First-principles data

DFT (r2SCAN) gives H at an interstitial site in amorphous In-La oxide (In:La = 5:1 at. ratio) (charge +1, hydroxyl O bonded to In at 2.10 and 2.29 Å and La at 2.63 Å, next O at 1.58 Å from H) (remark: a learned potential made the glass; this method's wavenumbers just missed their lab check) an O-H stretching frequency in the harmonic approximation of 2833 1/cm, a d(O–H) of 1.008 Å and a H Bader charge of 0.62 e.